crystal & symmetry & functional & volumetric mass density [g/cc] & signed distance to the hull of all other phases (positive above) [meV/atom] & cohesive energy per atom [eV/atom] \\
\hline
Li1 O8 Sb3 & P2₁/c, no. 14 & r2SCAN & 6.22 & 22 & 4.30 \\